Simulation summary

formula	method	remark	result
largely disordered NiTa/Al2O3	r2SCAN	a learned potential made the glass	work function of the metal surface exposed by separating the interface 4.084 eV; work of adhesion Wad for rigid separation 3.141 J m⁻²
crystalline Mo3TaN4/HfSiO4, interfacial oxygen 7 nm⁻²	r2SCAN	a learned potential made the glass	work function of the metal surface exposed by separating the interface 5.934 eV
Ni3Sn/ZrO2	r2SCAN	a learned potential made the glass	work function of the metal surface exposed by separating the interface 4.329 eV; work of adhesion Wad for rigid separation 0.805 J m⁻²
BePd/ZrO2	r2SCAN	a learned potential made the glass	work function of the metal surface exposed by separating the interface 4.240 eV; work of adhesion Wad for rigid separation 2.243 J m⁻²